Relaxed structures from a DFT study of Mn on Al's site in Ga3AlP4 (P-43m)

They can include metastable forms and reference structures, such as a clean host or a free molecule. Learned potentials proposed many of the starting structures, and made any amorphous part.

A periodic cell (Al5Ga18MnP24, charge +4), relaxed in r2SCAN with forces of up to 0.13 eV/Å left:
48
Lattice="-5.4595 -5.4595 5.4595 -5.4595 5.4595 5.4595 -5.4595 0 -10.9189" pbc="T T T"
P -6.69 -1.226 -9.674
Ga -8.206 0.073 -8.171
P -9.532 -1.366 -6.842
P -6.835 1.391 -6.807
Mn -10.917 -5.435 -5.458
Ga -8.163 -2.718 -5.501
Al -5.474 0.001 -5.432
Ga -8.173 2.715 -5.387
P -9.661 -4.156 -4.193
P -6.832 -1.384 -4.088
P -9.555 1.348 -4.099
P -4.092 1.366 -4.076
Ga -10.97 -2.721 -2.724
Ga -8.181 -0.025 -2.717
Ga -2.758 -0.033 -2.74
Ga -10.833 2.705 -2.706
Ga -5.461 2.713 -2.729
P -6.833 -4.086 -1.386
P -9.539 -1.396 -1.379
P -4.106 -1.348 -1.351
P -12.267 1.388 -1.376
P -6.831 1.362 -1.37
P -9.561 4.13 -1.36
Ga -8.194 -2.761 0.002
Al -10.89 -0.012 -0.021
Al -5.495 -0.014 0.018
Ga -8.182 2.709 -0.001
P -6.843 -1.399 1.381
P -12.27 -1.344 1.356
P -9.544 1.364 1.36
P -4.12 1.389 1.378
P -6.82 4.139 1.354
Ga -5.409 -2.721 2.721
Ga -13.625 -0.032 2.736
Ga -8.204 -0.024 2.712
Ga -10.924 2.709 2.715
Ga -5.543 2.714 2.701
P -9.551 -1.38 4.087
P -6.822 1.349 4.097
P -6.725 -4.162 4.209
Al -10.906 0.009 5.427
Ga -8.204 2.709 5.385
Ga -8.223 -2.717 5.495
Al -5.455 -0.008 5.453
P -6.847 -1.357 6.839
P -9.546 1.389 6.811
Ga -8.165 0.073 8.16
P -9.692 -1.222 9.674

A periodic cell (Al5Ga18MnP24, charge +4, atomic moments summing to 3.4 μB), relaxed in r2SCAN with forces of up to 0.25 eV/Å left:
48
Lattice="-5.4595 -5.4595 5.4595 -5.4595 5.4595 5.4595 -5.4595 0 -10.9189" pbc="T T T"
Ga -8.194 0.047 -8.18
P -6.839 1.401 -6.808
Ga -8.177 -2.713 -5.521
Al -5.469 0.004 -5.446
Ga -8.202 2.739 -5.411
P -9.605 -4.139 -4.155
P -12.292 -1.35 -4.084
P -6.843 -1.382 -4.087
P -9.551 1.36 -4.087
P -4.09 1.367 -4.07
Ga -10.958 -2.728 -2.731
Ga -8.184 -0.01 -2.739
Ga -2.73 -0.035 -2.726
Ga -10.864 2.74 -2.74
Ga -5.457 2.718 -2.727
P -6.841 -4.099 -1.379
P -9.549 -1.393 -1.377
P -4.123 -1.358 -1.361
P -12.275 1.393 -1.387
P -6.839 1.362 -1.356
P -9.563 4.112 -1.353
Ga -8.177 -2.75 -0.003
Al -10.908 -0.007 -0.025
Al -5.472 0.001 0.021
Ga -8.191 2.724 -0.006
P -1.329 -1.304 1.315
P -12.267 -1.36 1.374
P -6.84 -1.39 1.381
P -9.556 1.357 1.37
P -4.108 1.399 1.385
P -6.838 4.109 1.354
Ga -5.402 -2.717 2.719
Ga -13.645 -0.035 2.72
Ga -8.186 -0.014 2.722
Ga -10.919 2.719 2.709
Ga -5.516 2.739 2.735
P -6.763 -4.141 4.144
P -9.534 -1.391 4.1
P -4.085 -1.34 4.083
P -6.836 1.359 4.088
Al -10.903 -0.007 5.438
Ga -8.182 2.738 5.402
Mn -5.467 -5.45 5.466
Ga -8.188 -2.728 5.506
Al -5.462 0.013 5.459
P -9.542 1.391 6.811
Ga -8.182 0.041 8.173
P -9.609 -1.291 9.609

A periodic cell (Al5Ga18MnP24, charge +2, atomic moments summing to 2.3 μB), relaxed in r2SCAN with forces of up to 0.24 eV/Å left:
48
Lattice="-5.4595 -5.4595 5.4595 -5.4595 5.4595 5.4595 -5.4595 0 -10.9189" pbc="T T T"
Ga -8.197 0.058 -8.175
P -6.835 1.389 -6.806
Ga -8.169 -2.71 -5.505
Al -5.465 -0.002 -5.444
Ga -8.194 2.739 -5.403
P -9.605 -4.134 -4.145
P -6.834 -1.381 -4.093
P -9.55 1.355 -4.088
Ga -10.963 -2.712 -2.717
Ga -8.18 -0.016 -2.722
Ga -2.748 -0.039 -2.741
Ga -10.86 2.74 -2.732
Ga -5.458 2.714 -2.723
P -6.833 -4.094 -1.38
P -9.545 -1.385 -1.373
P -4.116 -1.36 -1.367
P -12.274 1.386 -1.384
P -6.826 1.357 -1.366
P -9.552 4.106 -1.354
P -15.066 -1.295 -1.31
Ga -8.189 -2.748 -0.002
Al -10.908 0 -0.015
Al -5.472 0.001 0.014
Ga -8.189 2.712 -0.003
P -1.324 -1.303 1.314
P -9.547 -4.094 1.375
P -12.265 -1.36 1.365
P -6.832 -1.386 1.37
P -9.55 1.357 1.362
P -4.108 1.387 1.384
P -6.829 4.106 1.354
Ga -5.416 -2.712 2.712
Ga -13.632 -0.04 2.738
Ga -8.198 -0.017 2.717
Ga -10.921 2.714 2.718
Ga -5.521 2.739 2.729
P -6.773 -4.134 4.142
P -9.545 -1.38 4.089
P -4.085 -1.356 4.084
P -6.831 1.355 4.089
Al -10.915 -0.004 5.441
Ga -8.186 2.739 5.402
Mn -5.464 -5.445 5.463
Ga -8.209 -2.713 5.5
Al -5.461 0.01 5.46
P -6.839 -1.353 6.835
P -9.548 1.386 6.806
Ga -8.181 0.062 8.171

A periodic cell (Al5Ga18MnP24, atomic moments summing to 3.7 μB), relaxed in r2SCAN with forces of up to 0.13 eV/Å left:
48
Lattice="-5.4595 -5.4595 5.4595 -5.4595 5.4595 5.4595 -5.4595 0 -10.9189" pbc="T T T"
P -6.85 1.377 -6.818
Ga -8.199 -2.767 -5.463
Al -5.485 0.001 -5.467
Ga -8.192 2.775 -5.458
P -9.529 -4.156 -4.059
P -6.839 -1.38 -4.103
P -9.558 1.392 -4.102
P -4.117 1.369 -4.116
Ga -13.598 0.003 -2.772
Ga -2.769 -0.007 -2.774
Ga -10.916 -2.761 -2.738
Ga -5.465 -2.732 -2.731
Ga -8.196 0.005 -2.746
Ga -10.912 2.775 -2.739
P -9.552 -1.37 -1.378
P -4.113 -1.352 -1.377
P -14.984 -1.295 -1.392
P -12.265 1.375 -1.384
P -6.828 1.362 -1.372
P -6.806 -4.088 -1.345
P -9.549 4.103 -1.349
Ga -8.192 -2.728 -0.001
Al -10.909 0.004 -0.007
Al -5.473 0.002 0.007
Ga -8.188 2.72 -0.001
P -6.83 4.105 1.348
P -12.269 -1.352 1.375
P -6.829 -1.375 1.378
P -1.397 -1.29 1.391
P -9.55 1.363 1.37
P -4.116 1.374 1.378
Ga -5.463 -2.764 2.738
Ga -10.915 -2.731 2.728
Ga -8.185 0.005 2.742
Ga -5.465 2.774 2.733
Ga -13.611 -0.007 2.772
Ga -2.781 0.009 2.768
P -6.859 -4.156 4.064
P -9.544 -1.374 4.101
P -4.119 -1.387 4.116
P -6.82 1.392 4.099
Mn -5.46 -5.454 5.459
Ga -8.184 -2.763 5.456
Al -10.897 0.005 5.465
Al -5.461 0.013 5.459
Ga -8.184 2.776 5.451
P -6.801 -1.388 6.8
P -9.527 1.378 6.819

A periodic cell (Al5Ga18MnP24, charge -2, atomic moments summing to 3.9 μB), relaxed in r2SCAN with forces of up to 0.16 eV/Å left:
48
Lattice="-5.4595 -5.4595 5.4595 -5.4595 5.4595 5.4595 -5.4595 0 -10.9189" pbc="T T T"
P -6.813 1.355 -6.84
Al -5.461 0.008 -5.474
Ga -8.2 2.723 -5.498
Ga -8.202 -2.726 -5.44
P -9.547 -4.086 -4.088
P -6.812 -1.349 -4.092
P -9.556 1.363 -4.09
Ga -10.899 -2.725 -2.744
Ga -5.456 -2.722 -2.724
Ga -8.191 0.011 -2.732
Ga -2.718 0.023 -2.724
Ga -10.955 2.73 -2.734
P -6.818 -4.083 -1.353
P -4.087 -1.367 -1.362
P -9.555 -1.348 -1.353
P -12.296 1.354 -1.354
P -6.82 1.372 -1.36
P -9.555 4.093 -1.368
Ga -8.192 -2.722 0
Al -10.936 0.004 0.003
Al -5.446 0.004 -0.002
Ga -8.192 2.734 -0.001
P -4.08 1.356 1.349
P -9.565 -4.084 1.355
P -12.293 -1.37 1.36
P -6.825 -1.35 1.352
P -9.564 1.373 1.361
P -6.824 4.091 1.364
Ga -10.926 -2.723 2.723
Ga -5.477 -2.726 2.739
Ga -13.659 0.024 2.719
Ga -8.19 0.011 2.729
Ga -2.715 -0.033 2.713
Ga -5.423 2.731 2.73
P -6.829 -4.086 4.081
P -4.1 -1.351 4.101
P -9.569 -1.348 4.089
P -6.823 1.363 4.087
P -4.103 4.096 4.1
Ga -8.176 -2.725 5.432
Mn -5.464 -5.446 5.462
Al -10.921 0.007 5.473
Al -5.462 0.002 5.46
Ga -8.18 2.722 5.491
P -6.822 -1.352 6.818
P -9.565 1.354 6.835
P -6.822 4.092 6.82
Ga -8.206 -0.034 8.203

A periodic cell (Al5Ga18MnP24, charge -4, atomic moments summing to 2.9 μB), relaxed in r2SCAN:
48
Lattice="-5.4595 -5.4595 5.4595 -5.4595 5.4595 5.4595 -5.4595 0 -10.9189" pbc="T T T"
P -6.819 1.343 -6.861
P -9.557 4.101 -6.81
Al -5.456 0.01 -5.489
Ga -8.191 2.722 -5.511
Ga -8.221 -2.744 -5.422
Mn -10.927 5.432 -5.449
P -9.59 -4.125 -4.14
P -12.263 -1.375 -4.112
P -6.803 -1.34 -4.104
P -9.563 1.384 -4.095
Ga -10.873 -2.752 -2.761
Ga -5.457 -2.701 -2.713
Ga -13.647 -0.054 -2.712
Ga -8.198 0.007 -2.744
Ga -2.707 0.072 -2.709
Ga -10.976 2.735 -2.73
P -4.069 -1.358 -1.365
P -9.568 -1.334 -1.351
P -6.829 1.382 -1.378
P -9.556 4.1 -1.386
P -6.809 -4.078 -1.334
P -12.296 1.346 -1.335
Ga -8.19 -2.692 -0.003
Al -10.93 0.002 0.026
Al -5.452 0.003 -0.027
Ga -8.192 2.757 -0.002
P -9.569 -4.077 1.334
P -6.812 -1.334 1.347
P -4.084 1.347 1.333
P -12.311 -1.36 1.364
P -9.553 1.381 1.377
P -6.827 4.098 1.385
Ga -10.923 -2.704 2.71
Ga -2.736 -0.056 2.709
Ga -8.18 0.006 2.739
Ga -13.669 0.07 2.707
Ga -5.4 2.738 2.727
Ga -5.504 -2.752 2.755
P -6.78 -4.128 4.135
P -4.121 -1.373 4.112
P -9.575 -1.343 4.1
P -6.816 1.385 4.092
Ga -8.155 -2.747 5.414
Al -10.925 0.005 5.488
Al -5.463 0.001 5.46
Ga -8.192 2.721 5.503
P -6.83 4.091 6.814
P -9.562 1.342 6.857

A periodic cell (Al5Ga18MnP24, charge -4, atomic moments summing to 3.9 μB), relaxed in r2SCAN:
48
Lattice="-5.4595 -5.4595 5.4595 -5.4595 5.4595 5.4595 -5.4595 0 -10.9189" pbc="T T T"
Mn -5.467 -0.007 -10.91
P -6.815 1.348 -6.845
Al -5.448 0.001 -5.479
Ga -8.201 2.718 -5.506
Ga -8.2 -2.741 -5.439
P -9.541 -4.091 -4.081
P -6.813 -1.332 -4.107
P -9.56 1.372 -4.099
Ga -10.897 -2.737 -2.746
Ga -5.46 -2.691 -2.726
Ga -13.644 -0.032 -2.726
Ga -8.196 -0.004 -2.734
Ga -2.732 0.035 -2.741
Ga -10.959 2.716 -2.731
P -4.078 -1.355 -1.368
P -6.83 1.381 -1.378
P -9.556 4.102 -1.382
P -6.806 -4.081 -1.345
P -9.57 -1.333 -1.347
P -12.292 1.339 -1.341
Ga -8.188 -2.691 -0.001
Al -10.924 0.001 0.033
Al -5.462 0.006 -0.035
Ga -8.189 2.767 -0.001
P -9.573 -4.081 1.341
P -6.812 -1.334 1.348
P -4.087 1.34 1.341
P -12.305 -1.361 1.363
P -9.549 1.38 1.373
P -6.824 4.098 1.382
Ga -10.917 -2.69 2.723
Ga -5.48 -2.745 2.739
Ga -13.643 0.026 2.733
Ga -8.186 0.003 2.732
Ga -2.732 -0.031 2.725
Ga -5.417 2.711 2.731
P -6.832 -4.092 4.08
P -4.112 -1.372 4.112
P -9.57 -1.334 4.108
P -6.82 1.375 4.101
Ga -8.177 -2.748 5.431
Al -10.937 0.004 5.476
Al -5.458 0.006 5.46
Ga -8.189 2.712 5.497
P -6.808 -1.373 6.8
P -9.567 1.344 6.844
P -6.838 4.078 6.837
P -9.551 -1.369 9.542

A periodic cell (Al5Ga18MnP24, charge -3, atomic moments summing to 3.6 μB), relaxed in r2SCAN with forces of up to 0.11 eV/Å left:
48
Lattice="-5.4595 -5.4595 5.4595 -5.4595 5.4595 5.4595 -5.4595 0 -10.9189" pbc="T T T"
Mn -5.468 -0.008 -10.908
P -6.818 1.348 -6.848
Al -5.453 0.005 -5.485
Ga -8.195 2.725 -5.504
Ga -8.201 -2.734 -5.439
P -9.541 -4.086 -4.082
P -6.811 -1.334 -4.104
P -9.561 1.379 -4.099
Ga -10.895 -2.733 -2.743
Ga -5.467 -2.71 -2.726
Ga -13.645 -0.034 -2.725
Ga -8.198 0.009 -2.738
Ga -2.725 0.034 -2.736
Ga -10.959 2.723 -2.727
P -4.077 -1.366 -1.375
P -6.824 1.374 -1.375
P -9.55 4.092 -1.378
P -6.811 -4.087 -1.341
P -9.563 -1.337 -1.346
P -12.294 1.343 -1.342
Ga -8.188 -2.705 -0.001
Al -10.93 0.001 0.026
Al -5.449 0.001 -0.028
Ga -8.193 2.738 -0.002
P -9.57 -4.085 1.339
P -6.815 -1.334 1.346
P -4.087 1.347 1.34
P -12.301 -1.368 1.369
P -1.381 -1.376 1.381
P -9.557 1.374 1.377
P -6.833 4.089 1.376
Ga -10.917 -2.712 2.722
Ga -5.481 -2.734 2.737
Ga -13.65 0.031 2.729
Ga -8.182 0.008 2.737
Ga -2.735 -0.031 2.72
Ga -5.414 2.731 2.727
P -6.832 -4.087 4.078
P -4.111 -1.365 4.109
P -9.574 -1.337 4.102
P -6.818 1.382 4.094
Ga -8.177 -2.734 5.429
Al -10.93 0.003 5.485
Al -5.462 0.001 5.457
Ga -8.19 2.721 5.495
P -6.809 -1.368 6.805
P -9.563 1.346 6.845
P -9.546 -1.36 9.545

A periodic cell (Al5Ga18MnP24, charge -1, atomic moments summing to 4.3 μB), relaxed in r2SCAN:
48
Lattice="-5.4595 -5.4595 5.4595 -5.4595 5.4595 5.4595 -5.4595 0 -10.9189" pbc="T T T"
P -6.819 1.357 -6.836
Al -5.457 0.007 -5.471
Ga -8.193 2.724 -5.485
Ga -8.193 -2.729 -5.442
P -9.534 -4.07 -4.072
P -6.813 -1.35 -4.095
P -9.556 1.367 -4.093
Ga -10.904 -2.728 -2.734
Ga -5.457 -2.719 -2.725
Ga -8.19 0.005 -2.733
Ga -2.728 0.024 -2.733
Ga -10.943 2.727 -2.728
P -6.818 -4.084 -1.354
P -4.088 -1.362 -1.365
P -9.558 -1.347 -1.356
P -12.291 1.358 -1.354
P -6.822 1.371 -1.368
P -9.554 4.095 -1.368
Ga -8.19 -2.716 -0.002
Al -10.929 0.006 0.009
Al -5.452 0.007 -0.009
Ga -8.19 2.735 -0.002
P -9.561 -4.084 1.352
P -12.293 -1.363 1.364
P -6.822 -1.348 1.353
P -9.558 1.371 1.366
P -4.088 1.359 1.353
P -6.827 4.094 1.365
Ga -10.923 -2.72 2.722
Ga -5.475 -2.729 2.731
Ga -13.652 0.024 2.729
Ga -8.189 0.005 2.729
Ga -2.73 -0.024 2.725
Ga -5.437 2.728 2.725
P -6.845 -4.07 4.07
P -4.102 -1.366 4.102
P -9.567 -1.35 4.092
P -6.824 1.367 4.09
P -4.081 4.075 4.077
Ga -8.187 -2.728 5.438
Mn -5.463 -5.453 5.461
Al -10.924 0.007 5.47
Al -5.461 0 5.459
Ga -8.188 2.724 5.48
P -6.819 -1.366 6.816
P -9.561 1.357 6.833
P -6.843 4.072 6.842
Ga -8.191 -0.023 8.192

A periodic cell (Al11Ga36MnP48, atomic moments summing to 3.7 μB), relaxed in r2SCAN with forces of up to 0.12 eV/Å left:
96
Lattice="5.4595 10.9189 5.4595 5.4595 5.4595 -10.9189 -5.4595 10.9189 -5.4595" pbc="T T T"
P 1.344 17.743 -14.968
Ga 0.017 13.648 -13.652
Ga 2.73 16.392 -13.642
P 1.366 15.015 -12.278
P 4.102 17.746 -12.274
Ga 2.737 8.202 -10.935
Al 5.459 10.92 -10.914
Ga -2.727 13.643 -10.917
Ga 2.731 13.648 -10.916
Al -0.001 16.375 -10.915
Ga 2.728 19.11 -10.919
P 4.094 9.561 -9.551
P 1.359 12.281 -9.558
P 4.096 15.015 -9.553
P 1.362 17.744 -9.554
P 4.093 20.475 -9.555
P -1.372 15.013 -9.55
Ga 2.749 5.483 -8.204
Ga 0.002 8.184 -8.187
Ga 5.471 8.211 -8.178
Ga 2.731 10.924 -8.188
Ga -0.009 13.638 -8.19
Ga 5.465 13.65 -8.188
Ga 2.728 16.377 -8.188
Ga 5.46 19.11 -8.191
Ga 2.732 21.842 -8.194
P 4.103 6.834 -6.819
P 1.365 9.557 -6.826
P 6.824 9.574 -6.808
P -1.379 12.277 -6.814
P 4.1 12.287 -6.822
P 1.359 15.004 -6.833
P 6.831 15.025 -6.832
P 4.099 17.742 -6.825
P 9.537 17.75 -6.822
P 1.366 20.474 -6.83
P 6.815 20.482 -6.825
P 4.096 23.203 -6.824
Al 0.014 5.46 -5.468
Ga 2.729 8.191 -5.459
Mn -5.441 10.923 -5.473
Al -0.005 10.912 -5.456
Al 5.465 10.933 -5.451
Ga -2.757 13.632 -5.45
Ga 2.729 13.647 -5.461
Ga 8.212 13.664 -5.482
Al -0.006 16.36 -5.471
Al 5.465 16.375 -5.459
Ga 2.727 19.101 -5.463
Al 5.451 21.836 -5.457
P 1.36 6.828 -4.094
P -1.375 9.556 -4.095
P 4.095 9.56 -4.095
P 1.361 12.285 -4.099
P 6.838 12.302 -4.098
P -1.377 15.005 -4.099
P 4.094 15.013 -4.098
P 9.573 15.007 -4.087
P 1.359 17.723 -4.117
P 6.828 17.753 -4.107
P 4.083 20.466 -4.09
Ga 0.01 19.092 -2.752
Ga -2.728 5.458 -2.73
Ga 2.726 5.464 -2.727
Ga -0.006 8.195 -2.729
Ga 5.457 8.189 -2.731
Ga 2.729 10.922 -2.731
Ga -0.004 13.649 -2.732
Ga 5.465 13.653 -2.735
Ga -2.73 16.375 -2.73
Ga 2.73 16.379 -2.734
Ga 2.71 21.829 -2.715
P 1.359 4.095 -1.362
P -1.364 6.823 -1.363
P 4.094 6.823 -1.362
P 1.365 9.558 -1.365
P 4.1 12.288 -1.368
P 1.365 15.016 -1.372
P 6.842 15.012 -1.374
P -1.358 17.738 -1.374
P 4.105 17.732 -1.367
P 1.35 20.42 -1.37
Ga 2.73 8.192 0.001
Al 0.002 10.921 0.003
Al 5.459 10.916 -0.004
Ga 2.731 13.654 -0.004
Al 0 16.375 -0.002
Ga 2.733 19.101 -0.014
P 1.366 6.826 1.365
P 4.096 9.556 1.362
P 1.362 12.292 1.355
P 6.814 12.282 1.371
P 4.101 15.017 1.357
P 1.37 17.736 1.359
Ga 2.74 10.943 2.723
Ga 5.448 13.652 2.736

A periodic cell (Al11Ga36MnP48, charge -1, atomic moments summing to 4.3 μB), relaxed in r2SCAN:
96
Lattice="5.4595 10.9189 5.4595 5.4595 5.4595 -10.9189 -5.4595 10.9189 -5.4595" pbc="T T T"
P 1.364 15.014 -12.296
Ga 2.724 13.65 -10.926
Al -0.001 16.37 -10.929
Ga 2.73 19.108 -10.919
P 4.093 9.547 -9.556
P 1.362 12.279 -9.562
P -1.366 15.013 -9.556
P 4.097 15.01 -9.559
P 1.36 17.739 -9.56
P 4.095 20.476 -9.555
Ga 5.482 8.182 -8.193
Ga 2.732 10.913 -8.195
Ga -0.005 13.637 -8.191
Ga 5.466 13.649 -8.185
Ga 2.732 16.375 -8.194
Ga 5.461 19.107 -8.191
Ga 2.728 21.838 -8.185
Ga 5.433 24.566 -8.191
P 4.097 6.82 -6.829
P 1.364 9.553 -6.826
P 6.824 9.566 -6.817
P -1.369 12.281 -6.824
P 4.097 12.278 -6.824
P 1.363 15.009 -6.834
P 6.833 15.012 -6.826
P 4.1 17.735 -6.826
P 1.362 20.469 -6.825
P 6.82 20.481 -6.831
P 4.092 23.191 -6.809
Ga 2.73 8.178 -5.465
Al -0.009 10.911 -5.462
Al 5.457 10.913 -5.452
Ga 2.73 13.645 -5.463
Al 0.008 16.372 -5.464
Al 5.471 16.371 -5.46
Ga 2.738 19.105 -5.461
Ga 8.194 19.099 -5.484
Al 5.461 21.828 -5.466
Ga -2.733 13.642 -5.438
Ga 8.191 13.646 -5.434
P 1.359 6.821 -4.099
P -1.375 9.555 -4.097
P 4.086 9.55 -4.097
P -4.082 12.301 -4.083
P 1.36 12.28 -4.102
P 6.806 12.273 -4.09
P -1.357 15.026 -4.096
P 4.096 15.01 -4.099
P 9.528 14.989 -4.072
P 1.371 17.732 -4.115
P 6.83 17.739 -4.099
P 4.11 20.469 -4.106
Ga 2.724 5.454 -2.729
Ga -0.006 8.191 -2.737
Ga 5.456 8.185 -2.731
Ga -2.736 10.945 -2.737
Ga 2.725 10.916 -2.729
Ga 0 13.649 -2.73
Ga 5.458 13.646 -2.722
Ga -2.723 16.386 -2.724
Ga 2.735 16.378 -2.733
Ga 8.19 16.352 -2.731
Ga 0.027 19.105 -2.73
Ga 5.464 19.099 -2.737
Ga 2.73 21.812 -2.73
P 1.364 4.088 -1.368
P -1.362 6.822 -1.364
P 4.096 6.819 -1.364
P 1.36 9.551 -1.364
P -1.355 12.284 -1.356
P 4.094 12.276 -1.361
P 1.365 15.016 -1.367
P 6.815 15.01 -1.351
P 4.112 17.731 -1.368
P -1.36 17.751 -1.362
P 1.391 20.448 -1.393
Al -0.001 5.447 -0.001
Ga 2.735 8.19 0.005
Al 0.001 10.92 0
Al 5.46 10.911 0.01
Ga 2.729 13.648 0.001
Ga 8.182 13.639 0.004
Al 0.002 16.383 0
Al 5.455 16.369 0
Ga 2.729 19.105 -0.027
Mn 0.005 21.815 0.001
P 1.361 6.822 1.359
P 4.094 9.553 1.373
P 1.356 12.284 1.354
P 6.821 12.279 1.369
P 4.089 15.022 1.359
P 1.361 17.753 1.361
Ga 2.738 10.945 2.737
Ga 5.436 13.64 2.733
Ga 2.724 16.383 2.723
P 4.086 12.296 4.084

A periodic cell (Al11Ga36MnP48, charge +1, atomic moments summing to 3 μB), relaxed in r2SCAN:
96
Lattice="5.4595 10.9189 5.4595 5.4595 5.4595 -10.9189 -5.4595 10.9189 -5.4595" pbc="T T T"
Ga 0.017 13.664 -13.651
P 1.375 15.014 -12.276
Al 0.001 10.933 -10.92
Ga 2.736 13.645 -10.913
Ga -2.722 13.656 -10.922
Al 0.007 16.375 -10.915
Ga 2.728 19.106 -10.917
P 4.097 9.545 -9.562
P 1.369 12.281 -9.552
P -1.364 15.013 -9.552
P 4.097 15.016 -9.554
P 1.361 17.746 -9.553
P 4.094 20.479 -9.56
Ga 2.721 5.486 -8.188
Ga -0.003 8.2 -8.185
Ga 5.448 8.172 -8.2
Ga -2.72 10.945 -8.19
Ga 2.733 10.916 -8.188
Ga 5.457 13.648 -8.191
Ga 0.01 13.656 -8.19
Ga 2.73 16.382 -8.191
Ga 8.166 16.398 -8.208
Ga 5.452 19.112 -8.19
Ga 2.733 21.845 -8.198
P 4.099 6.82 -6.819
P 6.829 9.544 -6.839
P 1.37 9.553 -6.825
P -1.349 12.284 -6.821
P 4.097 12.284 -6.825
P 1.365 15.024 -6.822
P 6.819 15.027 -6.833
P 4.089 17.75 -6.823
P 9.539 17.723 -6.83
P 1.364 20.483 -6.832
P 6.82 20.478 -6.829
P 4.094 23.211 -6.831
Al 0.006 5.469 -5.457
Ga 2.735 8.195 -5.456
Al 0.011 10.915 -5.453
Al 5.462 10.918 -5.473
Ga -2.729 13.637 -5.47
Ga 2.728 13.654 -5.461
Ga 8.188 13.668 -5.478
Al -0.008 16.382 -5.455
Al 5.449 16.382 -5.463
Ga 2.722 19.116 -5.463
Ga 8.178 19.112 -5.465
Ga -2.717 8.195 -5.447
P 1.373 6.824 -4.093
P -1.348 9.55 -4.086
P 4.1 9.563 -4.096
P -4.073 12.231 -4.084
P 1.37 12.287 -4.098
P 6.828 12.295 -4.103
P -1.372 15.008 -4.09
P 4.087 15.023 -4.096
P 9.57 15.034 -4.094
P 6.814 17.749 -4.101
P 1.355 17.761 -4.085
P 4.089 20.476 -4.096
Ga -2.725 5.467 -2.729
Ga 2.734 5.456 -2.728
Ga 0.012 8.184 -2.721
Ga 5.459 8.193 -2.731
Ga -2.697 10.911 -2.705
Ga 2.731 10.922 -2.729
Ga 0.004 13.646 -2.731
Ga 5.453 13.655 -2.737
Ga 2.721 16.386 -2.726
Ga -0.02 19.136 -2.719
P 1.362 4.086 -1.361
P -1.358 6.823 -1.36
P 4.096 6.825 -1.364
P 1.371 9.556 -1.362
P -1.351 12.289 -1.352
P 4.099 12.288 -1.368
P 1.363 15.018 -1.366
P 6.824 15.012 -1.371
P -1.366 17.75 -1.364
P 4.098 17.744 -1.368
P 1.372 20.496 -1.335
Mn -0.007 0.029 -0.006
Al 0.003 5.457 0.002
Ga 2.732 8.189 0
Al 0.004 10.917 0.002
Al 5.461 10.922 -0.005
Ga 2.732 13.653 -0.005
Al 0.002 16.384 0
P 1.364 6.828 1.362
P 4.088 9.571 1.363
P 1.353 12.299 1.351
P 6.823 12.287 1.362
P 4.097 15.014 1.365
P 1.369 17.747 1.364
Ga 2.725 5.463 2.725
Ga 5.46 13.647 2.727

A periodic cell (Al5Ga18MnP24, charge +2, net moment 2 μB), relaxed in HSE06:
48
Lattice="-5.4595 -5.4595 5.4595 -5.4595 5.4595 5.4595 -5.4595 0 -10.9189" pbc="T T T"
P -6.826 1.374 -6.814
Ga -8.165 -2.704 -5.502
Al -5.46 0.002 -5.442
Ga -8.18 2.73 -5.412
P -9.537 -4.078 -4.084
P -6.828 -1.372 -4.092
P -9.549 1.357 -4.095
Ga -10.956 -2.708 -2.715
Ga -8.179 -0.005 -2.727
Ga -2.752 -0.04 -2.75
Ga -10.862 2.732 -2.724
Ga -5.461 2.719 -2.724
P -6.829 -4.089 -1.377
P -15 -1.364 -1.374
P -9.541 -1.374 -1.372
P -4.116 -1.356 -1.365
P -12.275 1.378 -1.376
P -6.824 1.362 -1.362
P -9.554 4.107 -1.35
Ga -8.188 -2.741 -0.003
Al -10.905 0 -0.011
Al -5.477 0.001 0.009
Mn -0.008 0.007 0.008
Ga -8.19 2.718 -0.003
P -6.826 4.106 1.347
P -9.549 -4.087 1.37
P -12.263 -1.357 1.362
P -6.836 -1.375 1.371
P -1.393 -1.376 1.383
P -9.553 1.361 1.36
P -4.108 1.379 1.375
Ga -5.423 -2.709 2.71
Ga -13.627 -0.041 2.744
Ga -8.2 -0.006 2.724
Ga -2.747 0.047 2.745
Ga -10.918 2.719 2.719
Ga -5.519 2.734 2.721
P -6.842 -4.079 4.081
P -9.552 -1.373 4.088
P -4.093 -1.357 4.091
P -6.83 1.357 4.093
Al -10.919 0 5.44
Ga -8.201 2.729 5.408
Ga -8.212 -2.706 5.497
Al -5.461 0.01 5.459
P -6.829 -1.353 6.828
P -9.556 1.373 6.815
Ga -8.174 0.05 8.171

A periodic cell (Al5Ga18MnP24, charge +1, net moment 3 μB), relaxed in HSE06:
48
Lattice="-5.4595 -5.4595 5.4595 -5.4595 5.4595 5.4595 -5.4595 0 -10.9189" pbc="T T T"
P -9.565 -1.363 -6.809
P -6.817 1.355 -6.833
Ga -8.153 -2.717 -5.502
Al -5.449 -0.002 -5.466
Ga -8.146 2.731 -5.456
P -9.506 -4.097 -4.11
P -6.825 -1.359 -4.108
P -9.542 1.381 -4.117
P -4.094 1.363 -4.094
Ga -10.942 -2.745 -2.753
Ga -13.604 0.015 -2.757
Ga -10.874 2.769 -2.759
Ga -8.193 0.002 -2.74
Ga -2.771 -0.031 -2.726
Ga -5.446 2.725 -2.719
P -6.831 -4.093 -1.366
P -9.555 -1.379 -1.386
P -4.142 -1.369 -1.362
P -14.933 -1.34 -1.371
P -12.256 1.39 -1.403
P -6.825 1.357 -1.367
P -9.532 4.107 -1.365
Ga -8.195 -2.733 -0.003
Al -10.906 0.01 -0.021
Al -5.48 0.005 0.022
Ga -8.185 2.718 0.001
P -12.243 -1.369 1.358
P -6.831 -1.386 1.386
P -1.444 -1.336 1.379
P -9.552 1.36 1.364
P -4.128 1.39 1.394
P -6.841 4.114 1.368
Ga -13.609 -0.035 2.726
Ga -8.186 0.005 2.737
Ga -10.935 2.721 2.715
Ga -5.442 -2.746 2.754
Ga -2.777 0.025 2.753
Ga -5.495 2.769 2.755
P -6.889 -4.092 4.121
P -9.558 -1.35 4.104
P -6.831 1.382 4.114
Ga -8.227 2.736 5.444
Mn -5.462 5.419 5.449
Ga -8.233 -2.708 5.492
Al -10.93 0.005 5.463
Al -5.46 0.013 5.46
P -6.814 -1.363 6.805
P -9.559 1.36 6.836
